Crystal & Space group & System & Theory & Remark & Density of states within about 0.4 eV of the Fermi energy [states/eV per atom] \\
\hline
Ga$_2$Al$_2$N$_3$As & Pm & - & DFT-PBEsol & - & 0.029 \\
MoAl$_2$ & Cmmm & - & DFT (LDA) & - & 0.657 \\
W3Mo2N5 & Cm & neutral W vacancy (site 3 of 3), 30-atom cell & DFT-PBEsol & - & 0.444 \\
Ti5CN4 & C2/m & neutral N vacancy (site 1 of 2), 30-atom cell & DFT-r2SCAN & - & 0.362 \\
TaWO$_4$ & Cmmm & substitutional Br on the O site (next to 2 Ta and 1 W), with 12.5% bromine & DFT-PBEsol & doubtful: a reported test of magnetic order or of stability may not show what is said of it & 0.407 \\
TaMoS$_3$Te & P3m1 & neutral missing Te atom, supercell of 24 atoms & DFT (LDA) & doubtful & 0.478 \\
pyrite-type PtSb$_2$ & - & - & DFT-PBEsol & - & 0.176 \\
Li$_7$Pb$_2$ & Cmmm & - & DFT-PBE & - & 0.204 \\
B2 MgAg & Pm-3m & - & DFT-PBE & doubtful: the average over energy may be far from the value at the Fermi level itself, and can even change the other way & 0.292 \\
CSi5 & C2/m & - & DFT-r2SCAN & - & 0.049 \\
TaVN$_2$ & P$\bar{6}$ & - & WC & - & 0.245 \\
BaIn$_4$Si$_3$ & P4/mmm & neutral antisite In on the Si sublattice (8-fold site), supercell of 32 atoms & DFT (LDA) & - & 0.469 \\